Q: What does PBEsol give for a (010)-oriented surface of MgMnBi₂S₄Cl₂ [C2/m, #12] (7.7 Å film) (remark: not the ground state)?
A: The highest spin moment of any atom is 4.192 μB.

Task: estimate the r2SCAN result for Pd₁₄BiPbAs₄ [Cmmm, #65].
Answer: density of electronic states g(E) within roughly 0.4 eV on either side of the Fermi level 0.441 states/eV per atom

Q: What does LDA give for a (10-10)-oriented surface of Nb₆C₅N [P-31m, #162] (13.8 Å film) (remark: doubtful: it includes the strain energy of another functional's geometry)?
A: The E_surf is 3.92 J m⁻².

Q: What does r2SCAN+rVV10 give for the neutral O self-interstitial (Oᵢ) in PtPbAsO₆ [P312, #149] (27-atom cell)?
A: The density of electronic states g(E) within roughly 0.4 eV on either side of the Fermi level is 0.182 states/eV per atom.

Q: What does LDA give for a (010) film of Sr2Zn3O5 (about 8 Å thick (on the ordered crystal's own axes), with Hg for the outermost Zn)?
A: The CBM depth below vacuum is 4.21 eV.

Task: estimate the HISS result for a (010)-oriented surface of Bi₃AsSe₂ [C2/c, #15] (6.9 Å film) (remark: doubtful: it includes the strain energy of another functional's geometry).
Answer: E_surf 0.38 J m⁻²

Task: estimate the HSE06+D3(BJ) result for PbBrI [R-3m, #166].
Answer: calculated width of the largest electronic gap close to E_F 2.816 eV and calculated ε(lowest unoccupied) − ε(highest occupied) 2.816 eV

Q: What does r2SCAN give for a Pt dopant on an Ag site (Pt_Ag) (next to 8 Ag, 2 Al and 2 In) in ordered Ag₃In₀.₅Al₀.₅ [P4/mmm, #123] (1 in 24)?
A: The density of electronic states g(E) within roughly 0.4 eV on either side of the Fermi level is 0.308 states/eV per atom.

Q: What does HSE06+D3(BJ) give for a neutral vacant Te site (Va_Te) (site 1 of 6) in ScSb₅Se₃Te₆ [P1, #1] (30-atom cell)?
A: The calculated width of the largest electronic gap close to E_F is 0.936 eV and the calculated ε(lowest unoccupied) − ε(highest occupied) is 0.936 eV.

Q: What does r2SCAN+rVV10 give for a (11-20)-oriented surface of VCo₂NiSi₅ [P3m1, #156] (7.5 Å film)?
A: The density of electronic states g(E) within roughly 0.2 eV on either side of the Fermi level is 0.408 states/eV per atom.

Task: estimate the HSE06 result for ordered BaMgSi₀.₅Ge₀.₅ [Pmc2₁, #26] (remark: doubtful: it includes the strain energy of another functional's geometry).
Answer: E_mix (ref. BaMgSi and BaMgGe, both Pnma) 0.010 meV atom⁻¹

Task: estimate the r2SCAN result for a (100)-oriented surface of ordered LaP₀.₂As₀.₈ [Immm, #71] (6.5 Å film).
Answer: E_surf 1.32 J m⁻²

Task: estimate the HSE06 result for a (010)-oriented surface of Cr₂Ag₂SbS₆ [C2/m, #12] (16.1 Å film).
Answer: valence band maximum below the vacuum level 5.13 eV

Task: estimate the PBEsol result for Sr₃Fe₂SnO₉ [P-3, #147].
Answer: density of electronic states g(E) within roughly 0.4 eV on either side of the Fermi level 0.252 states/eV per atom, spin polarization P close to the Fermi level -20.27 % and highest spin moment of any atom 2.854 μB

Q: What does SevenNet-0 (machine-learned potential) give for La3Ni2N3P2 [I4/mmm]?
A: The shear modulus (VRH average) is 50.99 GPa, the VRH Young's modulus is 137.3 GPa, the elastic stiffness constant C11 is 209.6 GPa, the elastic stiffness constant C12 is 129.7 GPa, the elastic stiffness constant C13 is 114.2 GPa and the elastic stiffness constant C33 is 209.4 GPa.

Task: estimate the LDA result for the neutral Zn self-interstitial (Znᵢ) in Hf₂Au₈Zn [C2/m, #12] (33-atom cell, from the pure elements) (remark: doubtful: it includes the strain energy of another functional's geometry).
Answer: energy of formation -0.44 eV